DFT results

Task: estimate the LDA result for GeSSe [Pc] (remark: doubtful: it includes the strain energy of another functional's geometry).
Answer: energy relative to the I212121 ordering 1.450 meV per atom

Q: What does Tersoff (force field) give for ordered Si0.5Ge0.5 [Pmma]?
A: The energy relative to the I212121 ordering is 0.572 meV per atom.